Computed values

PBEsol on HSE06 geometries run on 4H-SiC, Si–F complex (Si_C–F_i), 4H polytype, charge 0, spin 1/2, on the hexagonal site of C, about Cs symmetry, nucleus: Si with 3 C at 1.84 to 1.91 Å, 1 F at 2.07 Å and 1 Si at 2.22 Å, 2.22 Å from the atom with the most spin (remark: this charge is never the stable one) finished: net spin on the atom (in its Voronoi cell) = 0.065 electrons
PBEsol on HSE06 geometries run on ferroelectric orthorhombic HfO2, Zr–Zr complex (ZrHf–ZrHf), charge -1, spin 1/2, about C1 symmetry, nucleus: Zr with 7 O at 2.08 to 2.40 Å, part of the defect, 3.23 Å from the atom with the most spin (remark: the electron may be partly the host's own) finished: net spin on the atom (in its Voronoi cell) = 0.258 electrons